Simulation summary

Within derived from G0W0 from HSE06, ordered ZnSe₀.₅S₀.₅ (space group R3m) is found to have a widening of HSE06's gap by G0W0 of 0.67 eV. Within r²SCAN, zircon-type ZrSiO₄ is found to have a shear modulus of 107 GPa and a Young's modulus of 276 GPa. Experiment gives it a shear modulus of 108.92 GPa (zircon, single crystal, 298 K, Hill average from single-crystal elastic constants, ultrasonic pulse) and a Young's modulus of 195 GPa (zircon, 298 K). Within LDA, Sc₂Fe intermetallic (space group I4/mmm) (compare: elements) is found to have a volume in LDA of 17.42 Å³ per atom, a formation energy in LDA of -0.158 eV per atom and a largest moment on an atom in LDA of 0.00 μB. Within r2SCAN+rVV10, the (201) face of TeBr (space group C2/m) is found to have a surface energy of 0.17 J/m². Within r²SCAN, the (01-12) face of CaCN₂ (calcium cyanamide) (space group R-3m) is found to have an ionization potential of 4.87 eV. β-strontium cyanamide was studied in diffusion Monte Carlo on cohesion (with LDA's fixed nodes), where its cohesive energy by diffusion Monte Carlo equals 5.63 eV per atom. Ga2SiTe (space group I-42d) was studied in HSE06, with r2SCAN's spin-orbit correction, where its calculated band gap in the cell equals 1.27 eV. Within r²SCAN, Th₃As₂N₂ (space group C2/m) is found to have a bulk modulus of 100 GPa. HoMnSn2 (space group P21/m) (double counting: fixed, bands: pbesol, kelvin: 600) was studied in PBEsol+DMFT at 600 K with a fixed double counting, paramagnetic (remark: 4f levels left out; 4f moments left out), where its paramagnet's gap by DMFT equals 0.0 eV, its paramagnet's largest lasting local moment along one axis by DMFT equals 3.16 μB and its largest instantaneous local moment along one axis by DMFT equals 3.38 μB. Within AFQMC on cohesion (with the RPA's size correction), cadmium metagermanate ilmenite is found to have a cohesive energy by AFQMC of 4.353 eV per atom and a share of the cohesive energy that comes from correlation of 46 %. CuAuSn intermetallic (space group I4/mmm) was studied in r²SCAN, where its bulk modulus equals 104 GPa. Within the RPA on the rivals' mixture (on r2SCAN's orbitals), BeAl2SiN4 (space group I-42m) is found to have an energy above the rivals' mixture by the RPA of 57 meV per atom. Within r²SCAN, YCu₄In intermetallic (space group F-43m) is found to have a net moment of 0.00 μB per atom. The (001) face of ordered Mg₀.₄Cd₀.₂Zn₀.₄Te (space group I-4m2) was studied in r2SCAN+rVV10 (remark: may be polar), where its surface energy equals 1.38 J/m². Mn₂Te₃O₈ (space group C2/c) was studied in r2SCAN+U, where its bulk modulus equals 43 GPa. Within r²SCAN, TiSn9O20 (space group C2/m) is found to have an energy of formation of -2.00 eV per atom. full-Heusler Co₂TiSn was studied in r²SCAN, where its shear modulus equals 92 GPa and its Young's modulus equals 234 GPa. Within r²SCAN, MnSn₂ (manganese distannide) (space group I4/mcm) is found to have a net moment of 0.00 μB per atom. Within r²SCAN, the (0001) surface of Ba3P2S8 (space group P-3m1) is found to have a surface energy of 0.32 J/m². Within r2SCAN+U, Li₂Fe₅Si₅O₁₆ (space group P1) is found to have a calculated band gap of 2.03 eV. La3RuIn (space group P63/mmc) was studied in GGA-PBEsol, where its calculated band gap equals 0.00 eV. Within AFQMC on cohesion (against r2SCAN), Al₂CS (space group I-42d) is found to have a correction by AFQMC to the cohesive energy of 0.02 eV per atom. Within r²SCAN, the calcium palladium carbide Ca₃Pd₇C₂ (space group R-3m) is found to have a shear modulus of 39 GPa and a Young's modulus of 106 GPa. Within r²SCAN, Hf₂Ga intermetallic (space group I4/mcm) is found to have a bulk modulus of 125 GPa. the sodium molybdenum oxide Na₃MoO₄ (space group Pmn2₁) was studied in r2SCAN+U (remark: the magnetic order is undecided), where its largest atomic moment equals 0.44 μB, its magnetisation equals 0.09 T and its lead of parallel spins over the best other order equals 0.0 meV per magnetic atom. Within r²SCAN, α-zinc pyrovanadate is found to have an energy of formation of -2.24 eV per atom. Within r2SCAN+U, BaTi₆O₁₃ (barium hexatitanate) (space group P-1) is found to have a net moment of 0.00 μB per atom. the manganese iron tantalum oxide Mn₂FeTaO₆ (space group R3) was studied in HSE, where its volume equals 11.3 Å³ per atom. The (30-1) face of ordered MgSiAs₀.₅P₁.₅ (space group C2) was studied in r²SCAN, where its ionization potential equals 5.45 eV. Within r²SCAN, Lu2Co3Ru (space group P63/mmc) is found to have a net moment of 0.73 μB per atom. Within r²SCAN, LiSc2O3 (space group Cmmm) is found to have a bulk modulus of 175 GPa. NaCl-type magnesium telluride was studied in r2SCAN+rVV10, where its net moment equals 0.00 μB per atom.